DFT results

GGA-PBEsol gives Rb-site K in Cs₂RbAlCl₆ (Fm3̄m, cubic) (1 of 4 replaced) a substitutional energy of -0.1 eV.